DFT results

[MACE-MPA-0 (machine-learned potential)] AgCuS in Pnma (remark: doubtful: it relaxed to a cell whose proportions differ from the given one's by over 8%): formation energy from the elements = -0.1 eV/atom
[r2SCAN meta-GGA] rhombohedral Pb2LaTaO6 in R-3: formation energy from the elements = -2.6 eV/atom